Neutral copper on the silicon site (Cu_Si) in ZrCuSiAs (No. 129) (pure-element reservoirs, 32-atom supercell) was studied in PET-OMat-S (machine-learned potential), where its formation energy equals 1.05 eV.

Within PBE+D3(BJ), MgZnBiSbN₄ (No. 119) is found to have a mean atomic volume of 12.4 Å3/atom.

Within hybrid DFT (HSE06), Li2Ag2SO (Immm) (remark: doubtful: it includes the strain energy of another functional's geometry) is found to have a ΔH_mix relative to LiAgO (I4/mmm) and LiAgS (I4/mmm) of 18.16 meV per atom.

Within DFT (PBEsol), the (112̄0) surface plane of ordered Mg₀.₅Cd₀.₅S (No. 156) (8.1 Å slab) is found to have a specific surface energy of 0.49 J m⁻².

Within DFT (PBEsol), the (100) surface plane of Ga₃PAs₂ (No. 119) (7.9 Å slab) is found to have a mean nearest-neighbour (NN) spacing of 2.387 Å, a slab thickness between the outermost nuclei of 6.513 Å and a closest atom–atom distance of 2.325 Å.

Within DFT (PBE), ordered Zr₀.₅Ti₀.₅GeSi (No. 22) is found to have a lattice parameter along the a axis of 5.068 Å, a lattice parameter b of 8.679 Å, a length of lattice vector c of 8.936 Å, a density of 5.755 g/cc, a mean nearest-neighbour (NN) spacing of 2.658 Å and a closest atom–atom distance of 2.647 Å.

Within DFT (PBEsol), a selenium-on-chlorine substitution (Se_Cl) in ordered RbCl₀.₅I₀.₅ (No. 123) (1 in every 8 substituted) is found to have a M_tot per cell of 1 μB.

Within DFT (LDA), Cs2NaAlH6 (Fm-3m) is found to have a mean atomic volume of 14.3 Å3/atom.